GGA-PBEsol run on orthorhombic CHf2N2Zr (space group Imm2), (010)-oriented surface, 4.5 Å thick film finished: work function Φ = 2.55 eV
SCAN run on rhombohedral Pb4S3Se (space group R-3m), (10-10)-oriented surface, 6.2 Å thick film finished: VBM depth below vacuum = 4.83 eV
PET-OMAD-S (machine-learned potential) run on theta-Al2O3, (001)-oriented surface, 16.5 Å thick film finished: γ_surf = 1.67 J m-2; vs observed: Al2O3 (phase not stated): mean surface energy = 0.905 J/m² (face)
GGA-PBEsol run on monoclinic NbSi4W (space group C2/m), Hf atom occupying a Nb lattice site (Hf_Nb), biaxial ε∥ = -3% on (001) ≡ {101}_tet, 16.7% Hf finished: unit-cell edge length a = 8.355 Å, lattice parameter b = 3.131 Å, c = 6.629 Å, average of the 10 shortest interatomic distances from the doping site = 2.665 Å, volumetric strain based on volume per atom = 0.625 %
RPBE run on Si-III, (110)-oriented surface, slab thickness 9.4 Å, H-passivated finished: calculated Eg = 0.55 eV; vs observed: bulk Si (BC8, Ia-3): band gap = 0.03 eV (direct)
r²SCAN run on trigonal H3ISr2 (space group P-3m1), (11-20)-oriented surface, 10.6 Å thick film (remark: doubtful: it includes the strain energy of another functional's geometry) finished: γ_surf = 0.46 J m-2
GGA-PBEsol run on MgCd3Zn4O8 (space group P3m1), neutral O vacancy (next to 3 Cd and 1 Zn), 32-atom cell, from the pure elements finished: formation energy = 2.17 eV
r²SCAN+rVV10 run on orthorhombic AlCl2CrO2 (space group Pmm2) finished: net magnetic moment μ = 0.50 μ_B/atom
r²SCAN run on TiMoC2 (space group R-3m), (11-20) surface, 4.5 Å film finished: calculated Eg = 0.00 eV
r²SCAN+D4 run on red HgI2, 2D sheet, 1-layer finished: VBM depth below vacuum = 6.42 eV
GGA-PBE run on orthorhombic HfMo2O8Ti (space group Pmmm) finished: calculated Eg = 0.00 eV
GGA-PBE run on tetragonal Hf3O8Zr (space group I-42m), neutral Zr on the Hf site (Zr_Hf) (site 1 of 2), supercell size: 24 atoms finished: average outward displacement of the defect's nearest neighbors = 0.015 Å, maximum atomic displacement in the host lattice = 0.016 Å
PBE+D3(BJ) run on Cd2In2O5 (space group P-3m1), sheet, 2 layers finished: CBM depth below vacuum = 6.96 eV
GGA-PBE run on BeCo (space group Pm-3m), (110) surface, 11.0 Å film finished: γ_surf = 2.71 J m-2
GGA-PBE run on tetragonal S2Ti (space group I4_1/amd), neutral interstitial S (S_i), S-rich case, periodic cell with 24 atoms (remark: doubtful: it includes the strain energy of another functional's geometry) finished: formation energy = 1.77 eV
DFT-LDA run on BC8 C, (001)-oriented surface, slab thickness 8.9 Å, H-passivated finished: CBM depth below vacuum = 1.13 eV
GGA-PBE run on HNi, thin film exposing the (001) face, ~9 Å thick, outermost Ni replaced by V finished: work function Φ = 4.15 eV
DFT-LDA run on cubic AsLi3 (space group Fm-3m) finished: calculated Eg (direct) = 2.191 eV
optB88-vdW run on InGaSeTe (space group Cm), sheet, 2 layers finished: CBM depth below vacuum = 4.52 eV
HSE run on In2GaP2Sb (space group P3m1), (11-20) surface, 4.3 Å film finished: calculated Eg (direct) = 2.382 eV
GGA-PBE run on Cs2Ni3Se4 (space group Fmmm), neutral Ni vacancy (site 2 of 2), 36-atom cell (remark: doubtful: the moment doesn't fit the electron count, so bands are partly filled on this k-mesh) finished: total spin magnetic moment of the cell = 1.475 Bohr magnetons, highest spin moment of any atom = 0.139 Bohr magnetons
PBE+D3(BJ) run on monoclinic Hf4Se10Zr (space group C2/m) finished: average volume per atom = 24.2 A^3/atom
MACE-MPA-0+D3(BJ) (machine-learned potential) run on rhombohedral Li2NbO6Sb (space group R3), neutral Li on the Nb site (Li_Nb), 40-atom simulation cell, with respect to the elemental phases finished: formation energy = 10.63 eV
RPBE run on C54 Si2Ti, (100)-oriented surface, 8.4 Å thick film finished: electronic DOS in a window of about ±0.2 eV centered on the Fermi energy = 0.637 states/eV per atom